Simulation summary

compound	space group	case	functional	remark	E_form [eV]
Pb5Sn3Te8	Cmmm	neutral Pb vacancy (site 1 of 3), 32-atom cell, from the pure elements	HSE06 hybrid DFT	doubtful: it includes the strain energy of another functional's geometry	2.10
Zr3Ni4Si2	P31m	neutral Ni vacancy (12-fold site), 27-atom cell, from the pure elements	DFT (PBEsol)	-	2.53
Ni2CuSn	P4/mmm	neutral Va_Ni, 32-atom host supercell, chemical potentials taken from the elemental phases	PET-OMat-S (machine-learned potential)	-	0.74
W2Mo2STe7	P3m1	neutral Va_Te (site 3 of 7), 36-atom host supercell, chemical potentials taken from the elemental phases	HSE06 hybrid DFT	doubtful: it includes the strain energy of another functional's geometry	2.75
CuHg2GaSe4	I-42m	neutral Va_Se, 32-atom host supercell, chemical potentials taken from the elemental phases	r2SCAN+rVV10	-	2.04
BeCdSe2	I-42d	neutral Be vacancy, 32-atom cell, from the pure elements	r2SCAN meta-GGA	-	3.93
BaRu2BP	I4mm	neutral Ru_P, 25-atom host supercell, chemical potentials taken from the elemental phases	HSE06 hybrid DFT	doubtful: it includes the strain energy of another functional's geometry	6.33
lead tetragermanate (PbGe4O9)	C2	neutral Va_Ge (site 1 of 3), 28-atom host supercell, chemical potentials taken from the elemental phases	DFT (PBEsol)	-	11.08